First-principles data

| Crystal | Functional | Remark | ΔE_max of the proposed path vs. adsorbed reactant [eV] | Maximum energy along the proposed reaction path, relative to the gas-phase reactant [eV] |
|---|---|---|---|---|
| the reaction Al(MeCp)(CH3)2* → Al(CH3)2* + (MeCp)* on Al-terminated D023-ZrAl3(110) | optB88-vdW//rev-vdW-DF2 | the same calculation in rev-vdW-DF2 missed its lab check; no saddle, as the path falls straight to the products | 0.08 | -1.47 |